## BiAlO3 in Pcca, (001) surface, 19.6 Å film
DFT (LDA) results
ionization energy: 5.8 eV

## ZnAlSbTe in R3m, (11-20) surface, 6.5 Å film
LAK results
ionization energy: 5.3 eV

## Ag<sub>3</sub>BrI<sub>2</sub>(0 1 0) surface in Imm2, 13.5 Å film
DFT-r2SCAN results
ionization energy: 6.1 eV

## SnAg<sub>2</sub>Se<sub>2</sub>Te(0 1 0) surface in Cmc2<sub>1</sub>, 3.8 Å film
DFT-r2SCAN results
ionization energy: 5.2 eV

## CdHg2SeTe2 in Cmc21, (100) surface, 20.2 Å film
HISS+SOC results
ionization energy: 5.6 eV

## KBa<sub>2</sub>BiO<sub>5</sub> (potassium barium bismuth oxide) in Immm, (0 1 0) facet, 12.9 Å film
r²SCAN+rVV10 results
ionization energy: 5.0 eV

## TlNa<sub>2</sub>PS<sub>4</sub>(1 0 0) surface in I-42m, 3.5 Å film
r²SCAN+rVV10 results
ionization energy: 5.8 eV

## ordered Cd<sub>0.8</sub>Zn<sub>0.2</sub>S(1 0 0) surface in Imm2, 8.1 Å film
DFT-r2SCAN results
ionization energy: 6.3 eV

## GeSiO4 in P-421m, (001) surface, 16.7 Å film
HSE06@PBE results
ionization energy: 7.7 eV

## Y2PbTe4 in C2/m, (001) surface, 20.4 Å film
BEEF-vdW results
ionization energy: 5.6 eV

## MgInBr<sub>3</sub> (magnesium indium bromide) in Pnma, (0 0 1) facet, 22.7 Å film
DFT (LDA) results
ionization energy: 6.1 eV

## SnFBr in P2<sub>1</sub>/m, 2D form, 1 layer
DFT (LDA) results
remark: doubtful: the cells may differ in a second way, such as a distortion that only some of them made, so their differences needn't come from the stated change
ionization energy: 6.1 eV

## Rh2S3 in Pbcn, (010) surface, 8.9 Å film
DFT-r2SCAN results
ionization energy: 5.6 eV

## K<sub>3</sub>BAs<sub>2</sub>(1 1 0) surface in C2/c, 12.6 Å film
DFT (LDA) results
ionization energy: 3.0 eV

## ordered Sn<sub>0.5</sub>Ge<sub>0.5</sub>(10-10) surface in P6<sub>3</sub>mc, 7.5 Å film, hydrogen-capped
DFT-r2SCAN results
ionization energy: 4.7 eV

## Sr<sub>2</sub>In<sub>2</sub>O<sub>5</sub> (strontium indium oxide), (100) slab, about 14 Å thick (on the ordered crystal's own axes), with Pb for the outermost Sr
rev-vdW-DF2 results
ionization energy: 5.1 eV

## CuF3, neutral Cu vacancy in a sheet, 32-atom cell
HISS results
ionization energy: 12.3 eV

## alpha-cristobalite GeO2 in P41212, (100) surface, 10.0 Å film
r²SCAN+rVV10 results
ionization energy: 8.7 eV

## Cd3Hg2S3Se2 in C2, (100) surface, 9.4 Å film
HSEsol results
ionization energy: 6.5 eV

## ordered CdS<sub>0.6</sub>Se<sub>0.4</sub>(0 1 0) surface in Imm2, 10.5 Å film
HISS results
ionization energy: 6.7 eV

## Cu<sub>2</sub>ZrF<sub>8</sub> (copper zirconium fluoride) in I422, (1 0 1) facet, 9.4 Å film
r²SCAN+D3(BJ)-ATM results
ionization energy: 8.4 eV

## TlZnCl<sub>3</sub> (thallium zinc chloride) in C2/m, (0 0 1) facet, 14.6 Å film
DFT-r2SCAN results
ionization energy: 7.3 eV

## KCuTe (potassium copper telluride) in P-6m2, (11-20) facet, 19.7 Å film
DFT-PBEsol results
ionization energy: 3.6 eV

## Zn<sub>5</sub>MgSe<sub>4</sub>Te<sub>2</sub>(10-10) surface in P31m, 18.5 Å film
DFT-r2SCAN results
ionization energy: 5.8 eV

## LaTaO4 in I41/a, (101) surface, 14.6 Å film
DFT-r2SCAN results
ionization energy: 5.5 eV

## ordered Ga<sub>0.5</sub>Al<sub>0.5</sub>P<sub>0.5</sub>Sb<sub>0.5</sub>(0 1 0) surface in Cm, 10.2 Å film
HISS results
ionization energy: 5.4 eV

## LaVO4 in I41/a, (001) surface, 11.9 Å film
WC results
ionization energy: 6.6 eV

## SnCuSbSe<sub>3</sub>(0 1 0) surface in P2<sub>1</sub>/m, 8.0 Å film
HSE12s results
ionization energy: 5.3 eV

## Sc2S3, Se substituting for S (3-fold site) in a sheet, 1 in 21
DFT-r2SCAN results
ionization energy: 7.3 eV

## TaTi<sub>2</sub>O<sub>6</sub> (tantalum titanium oxide) in P4<sub>2</sub>/mnm, (0 0 1) facet, 17.9 Å film
DFT-r2SCAN results
ionization energy: 3.8 eV

## P, 2D form
DFT-PBEsol results
ionization energy: 4.9 eV

## NiTa2O6 in P42/mnm, (001) surface, 18.0 Å film
HSEsol results
ionization energy: 8.2 eV